Computed values

Ba2ZnSeO6 (space group Fm-3m), +2.4% biaxial strain in the (001) plane by vdW-DF3-opt1 -> average volume per atom 13 A^3/atom